crystal & space group & system & method & remark & ionization potential [eV] \\
\hline
CsMgI3 & P63/mmc & (10-10) surface, 14.1 Å film & DFT (r2SCAN) & - & 5.53 \\
PtSe$_{2}$Br$_{2}$ & C2/m, monoclinic & 2D sheet, 2 layers thick & optB88-vdW & - & 6.16 \\
CsAuF$_{6}$ & R$\bar{3}$m, rhombohedral & (11$\bar{2}$0) face, 4.0 Å thick film & HSE12 & - & 10.74 \\
FrScSe2 & P63/mmc & (11-20) surface, 6.0 Å film & DFT-PBEsol & - & 3.78 \\
Cs$_{2}$Li$_{3}$Br$_{5}$ & C2/m, monoclinic & (010) face, 8.7 Å thick film & hybrid DFT (HSE06) & - & 6.82 \\
In$_{2}$S$_{3}$ & Pbam, orthorhombic & 2D sheet, 1-layer-thick film & mTASK & - & 6.85 \\
CsRbZn$_{2}$P$_{2}$ & P$\bar{3}$m1, trigonal & (11$\bar{2}$0) face, 6.1 Å thick film & hybrid DFT (HSE06) & - & 3.80 \\
Sc$_{4}$GeTe$_{4}$ & C2/m, monoclinic & (110) face, 15.1 Å thick film & MVS & - & 4.77 \\
FePd2O6 & - & neutral Pd-on-Fe antisite in a sheet, 36-atom cell & r2SCAN+rVV10 & doubtful: the cells may differ in a second way, such as a distortion that only some of them made, so their differences needn't come from the stated change & 7.41 \\
ZnBi$_{2}$O$_{6}$ & P$\bar{3}$1m, trigonal & (11$\bar{2}$0) face, 10.9 Å thick film & hybrid DFT (HSE06) & - & 8.86 \\
TeAsI & P2$_{1}$/m, monoclinic & 2D sheet, 2 layers thick & rVV10 & - & 5.61 \\
BaLaNiRuO$_{6}$ & I$\bar{4}$, tetragonal & (100) face, 5.5 Å thick film & r2SCAN+rVV10 & doubtful: the run may have ended in a false, metastable or unconverged electronic or spin state & 4.76 \\
YAlN$_{2}$ & Pna2$_{1}$, orthorhombic & (010) face, 10.5 Å thick film & optB88-vdW & - & 4.16 \\
CaBiBS$_{4}$ & C2/m, monoclinic & 2D sheet, 1-layer-thick film & r2SCAN+D3(BJ) & - & 6.34 \\
Ba$_{2}$SnBi$_{2}$ & Cmc2$_{1}$, orthorhombic & (100) face, 4.7 Å thick film & hybrid DFT (HSE06) & - & 3.94 \\
InAl4P4As & R3m & (11-20) surface, 4.0 Å film & PBEsol+D3(BJ) & - & 5.79 \\